DFT results

Calculations on Nb<sub>2</sub>B<sub>3</sub> (space group Cmcm, No. 63) with OFR2 yield a density of states within about 0.2 eV of the Fermi energy of 0.277 states/eV per atom.
Calculations on HfCr<sub>3</sub>C<sub>2</sub>N<sub>2</sub> (space group C2/m, No. 12) with DFT-r2SCAN yield a mean Cr-site bond distance (CN = 6) of 2.084 angstrom.